BaCu₃O₄ (Cmmm), substitutional Ge impurity at the Cu site (Ge_Cu) (site 2 of 2), substitution level 1/12 by optPBE-vdW (remark: doubtful: it includes the strain energy of another functional's geometry) => energy of substitution -1.05 eV
HfS₂Se₆Sn₃ (P2/m), substitutional Cl impurity at the S site (Cl_S), substitution level 1/4 by rVV10 => energy of substitution -1.00 eV